* orthorhombic TaNbN2 (Pmm2), neutral antisite tantalum on the niobium sublattice, 32-atom simulation cell: AM05 DOS near E_F (about ±0.4 eV) 0.087 states/eV per atom
* monoclinic HfTi (C2/m): r²SCAN+rVV10 DOS near E_F (about ±0.4 eV) 1.031 states/eV per atom
* Nb2AlC MAX phase (P63/mmc), neutral C vacancy, 32-atom cell: vdW-DF-cx DOS near E_F (about ±0.4 eV) 0.442 states/eV per atom
* SnO (stannous oxide), indium substitutional on tin in a sheet, In doping level: 25%: revPBE+D3(BJ) (remark: doubtful: the average over energy may be far from the value at the Fermi level itself, and can even change the other way) DOS near E_F (about ±0.4 eV) 0.353 states/eV per atom
* Pd3Cu (I4/mmm), neutral C interstitial, 32-atom cell: PBEsol (remark: doubtful) DOS near E_F (about ±0.4 eV) 0.878 states/eV per atom
* tetragonal Na2Sn5Bi (I4/mmm): r²SCAN DOS near E_F (about ±0.4 eV) 0.411 states/eV per atom
* trigonal TaMoN2 (P-3m1): r²SCAN DOS near E_F (about ±0.4 eV) 0.379 states/eV per atom
* SnGe2Si5 (P3m1), Ga substituting for Ge (next to 1 Ge and 3 Si), 1 in 8: TPSS DOS near E_F (about ±0.4 eV) 0.085 states/eV per atom
* Au (Cmcm), under +0.8% of biaxial strain in the (11-20) plane: PBE (remark: doubtful) DOS near E_F (about ±0.4 eV) 0.298 states/eV per atom
* Ge7Si (R3): GFN1-xTB (tight binding) DOS near E_F (about ±0.4 eV) 0.187 states/eV per atom
* hafnium indium carbide MAX phase (P63/mmc): r²SCAN DOS near E_F (about ±0.4 eV) 0.253 states/eV per atom
* A15 trichromium silicide, niobium substitutional on chromium, Nb doping level: 16.7%: PBEsol DOS near E_F (about ±0.4 eV) 0.654 states/eV per atom